{"compound": "the gas-phase dissociation Ir(C5Me5)(CO)2 → Ir(CO)2 + C5Me5", "method": "r2SCAN-D4//ωB97X-D3(BJ)", "remark": "not checked against measurements", "bond dissociation energy at 0 K [eV]": 4.08}
{"compound": "the gas-phase abstraction SiH2I2 + CH3 → SiH2I + CH3I", "method": "collision-limit rate theory on r2SCAN-D4//ωB97X-D3(BJ)", "remark": "no saddle was found, and the real rate may be far lower; a second search found a slower path, over a saddle", "log10 of an upper bound on the rate constant in cm³ molecule⁻¹ s⁻¹ (100 °C, high-pressure limit)": -18.6, "log10 of an upper bound on the rate constant in cm³ molecule⁻¹ s⁻¹ (200 °C, high-pressure limit)": -16.5, "log10 of an upper bound on the rate constant in cm³ molecule⁻¹ s⁻¹ (300 °C, high-pressure limit)": -15.2, "log10 of an upper bound on the rate constant in cm³ molecule⁻¹ s⁻¹ (400 °C, high-pressure limit)": -14.2}
{"compound": "aqueous cleavage of the Sn-O bond of Sn(CH3)(OH)2-OSn(OH)2CH3 (a cluster model of a tin-oxo resist) by acid hydrolysis with H3O⁺", "system": "3 additional explicit water molecules, 1 M etchant, hydrolysis", "method": "r2SCAN-D4/SMD//B3LYP-D4", "remark": "this method missed its lab check; includes the metal's uptake of water; the metal may hold too few waters; forms with a further bridge, which can be much lower, were left out", "Gibbs energy of the reactant complex relative to the separated reactants (25 °C) [kJ/mol]": -31.0, "Gibbs energy of the product complex relative to the separated reactants (25 °C) [kJ/mol]": -20.2}
{"compound": "short-circuited capacitor of tetragonal P4mm PbTiO₃(001) with VN(001) electrodes", "system": "17 cation planes thick, ending in TiO2, rock-salt VN strained to fit the film, abrupt single-domain model", "method": "RPBE on r2SCAN+rVV10 geometries", "remark": "the same calculation in HSE06 missed its lab check; the electrode is strained by up to 5.3%; sensitive to the k-mesh; carriers spilled into the film in r2SCAN+rVV10, so barriers and fields reflect a pinned band edge, not the interface", "electron barrier (interface that the polarization points away from) [eV]": 0.18, "electron barrier (interface that the polarization points toward) [eV]": -0.35, "hole barrier (interface that the polarization points away from) [eV]": 1.54, "hole barrier (interface that the polarization points toward) [eV]": 2.07}